Compound	Symmetry	Method	Intraband plasma frequency [eV]	rms electron group velocity at EF [×10⁵ m/s]	Resistivity–mean free path product (ρλ) [×10⁻¹⁶ Ω m²]	Smallest intraband plasma frequency [eV]	Largest intraband plasma frequency [eV]	ρλ product along the best axis [×10⁻¹⁶ Ω m²]
Mg2ZrCo9	R-3m	r2SCAN	3.84	2.80	11.9	3.72	3.91	11.3